First-principles data

Within HSE06, interstitial H near the interface of nitrided SiO2 on Si0.75Ge0.25(110) strained to Si (0.5 Å from interface 1 in a-SiO2, bonded to 1 N for q = +1 and to 1 Si for q = -1) (remark: one site in one model; a metastable level; the H stays a proton, with its electrons on the stack's own atoms; this method missed its lab check; includes rebonding) is found to have a trap energy E_T − E_v in Si0.75Ge0.25 band-edge reference, vertical transition -1 → 0 of 0.19 eV, an E_rel (q: -1 → 0, after the vertical transition) of 0.48 eV and a mass-weighted displacement ΔQ between charge states 0 and -1 of 7.2 amu^½ Å.